First-principles data

CdZn5SeTe5 in Cm, neutral Se interstitial, 36-atom cell by HSE06 => calculated widest gap near the Fermi level 2.193 eV, calculated gap between filled and empty levels 2.193 eV
Y2ScIn3Se6 in C2/m, Cd substitutional on In (CdIn) (site 2 of 2), 1/12 substitution by DSH => calculated widest gap near the Fermi level 0.521 eV, largest spin moment on one atom 0.413 μB